Simulation summary

With RPBE, we obtain for interstitial hydrogen at the Σ3 (111)[1-10] symmetric tilt grain boundary in RuAl with the CsCl structure (1.62 solute atoms per nm²) (remark: not checked against measurements) an E_seg at the most stable site vs. the same site type in bulk RuAl (negative if bound) of -0.05 eV.